Simulation summary

With rVV10, we obtain for TaZrS3Te in P3m1 a D_calc of 5.886 g cm⁻³, an avg. NN distance r_NN of 2.608 Å, a lattice parameter a of 3.574 Å, a c of 12.65 Å and an average distance from the Zr site to its 6 nearest neighbors of 2.603 Å.
With r²SCAN, we obtain for NaS in P-1 a D_calc of 1.881 g cm⁻³, an avg. NN distance r_NN of 2.463 Å, a lattice parameter a of 4.521 Å, a b lattice parameter of 4.921 Å, a c of 5.427 Å and a S-site bond distance averaged over the first neighbor shell of 2.142 Å. Experiment gives NaS (α, Na2O2 type, P-62m) a density of 2.01 g/cm³.
With r²SCAN+rVV10, we obtain for InGe2SbSe5 in P3m1 a D_calc of 5.713 g cm⁻³, an avg. NN distance r_NN of 2.688 Å, a lattice parameter a of 3.929 Å, a c of 16.88 Å and an average distance from the In site to its 6 nearest neighbors of 2.776 Å.
Calculations on PbSi2Ge3 in Imm2 with r²SCAN yield a D_calc of 5.506 g cm⁻³, an avg. NN distance r_NN of 2.445 Å, a lattice parameter a of 4.072 Å, a b lattice parameter of 12.24 Å, a c of 5.821 Å and an average distance from the Pb site to its 4 nearest neighbors of 2.695 Å.
With r²SCAN, we obtain for In2PBi in R3m, No. 160 a D_calc of 6.144 g cm⁻³, an avg. NN distance r_NN of 2.680 Å, a lattice parameter a of 4.462 Å, a c of 44.17 Å and an average distance from the Bi site to its 4 nearest neighbors of 2.853 Å.
Calculations on SrAg2Y in Fm-3m, No. 225 with r²SCAN yield a D_calc of 6.232 g cm⁻³, an avg. NN distance r_NN of 3.238 Å, a lattice parameter a of 7.477 Å and an average distance from the Ag site to its 8 nearest neighbors of 3.238 Å.
Calculations on Y2RuSi2 in P4/mbm, No. 127 with r²SCAN yield a D_calc of 5.814 g cm⁻³, an avg. NN distance r_NN of 2.635 Å, a lattice parameter a of 6.669 Å, a c of 4.304 Å and an average distance from the Ru site to its 4 nearest neighbors of 2.614 Å.
Calculations on L12 VRh3 (uniaxially strained by -2.4% along [001]) with r²SCAN yield a D_calc of 11.21 g cm⁻³, an avg. NN distance r_NN of 2.647 Å, a shortest V–neighbor distance in the first coordination shell of 2.647 Å, a longest V–neighbour distance in the first coordination sphere of 2.689 Å and a strain averaged over the two transverse directions of 0.784 %.
With r²SCAN, we obtain for In3Ga2As2Bi3 in R3m, No. 160 a D_calc of 6.580 g cm⁻³, an avg. NN distance r_NN of 2.659 Å, a lattice parameter a of 4.479 Å, a c of 54.94 Å and an average distance from the Bi site to its 4 nearest neighbors of 2.798 Å.
With r²SCAN, we obtain for CsNO2 in Cm a D_calc of 3.100 g cm⁻³, an avg. NN distance r_NN of 1.716 Å, a b lattice parameter of 5.847 Å, a c of 4.902 Å, a conventional unit-cell parameter β of 117.4 deg and an average distance from the Cs site to its 7 nearest neighbors of 3.167 Å. As measured, CsNO2 (cubic, Pm-3m) has a density of 3.5 g/cm³.
With PBEsol, we obtain for IrAl2 in Immm, No. 71 a D_calc of 9.743 g cm⁻³, an avg. NN distance r_NN of 2.611 Å, a lattice parameter a of 2.911 Å, a b lattice parameter of 3.605 Å, a c of 7.997 Å and an average distance from the Ir site to its 10 nearest neighbors of 2.664 Å.
Calculations on ScInN2 in Pmmm, No. 47 with r²SCAN yield a D_calc of 6.454 g cm⁻³, an avg. NN distance r_NN of 2.270 Å, a lattice parameter a of 3.253 Å, a b lattice parameter of 4.593 Å, a c of 9.701 Å and an average distance from the In site to its 6 nearest neighbors of 2.317 Å.
With r²SCAN, we obtain for Hf3Pd3CuAu2In3 in Imm2, No. 44 a D_calc of 12.86 g cm⁻³, an avg. NN distance r_NN of 2.803 Å, a lattice parameter a of 4.649 Å, a b lattice parameter of 13.94 Å, a c of 6.599 Å and an average distance from Cu to its 8 nearest neighbors of 2.805 Å.
With r²SCAN, we obtain for Ba2CaNbSe6 in C2/m, No. 12 a D_calc of 5.013 g cm⁻³, an avg. NN distance r_NN of 2.738 Å, a lattice parameter a of 12.98 Å, a b lattice parameter of 6.891 Å, a c of 8.009 Å and a conventional unit-cell parameter β of 125.4 deg.
With r²SCAN, we obtain for GeSn10C in P3m1, No. 156 a D_calc of 5.668 g cm⁻³, an avg. NN distance r_NN of 2.651 Å, a lattice parameter a of 4.433 Å, a c of 21.89 Å and a Sn-site bond distance averaged over the first neighbor shell of 2.751 Å.
Calculations on Sr6SnGeNF in F-43m, No. 216 with HSE06 yield a D_calc of 4.492 g cm⁻³, an avg. NN distance r_NN of 2.752 Å, a lattice parameter a of 10.35 Å and an average distance from the Ge site to its 12 nearest neighbors of 3.661 Å.